Computed values

Within HSE06, SrBa3Cs4As2Sb2 (Fmm2) (remark: doubtful: it includes the strain energy of another functional's geometry) is found to have an alloy formation enthalpy from the P4mm parent compounds Cs2Sr2AsSb and Cs2Ba2AsSb of 2.029 meV per atom.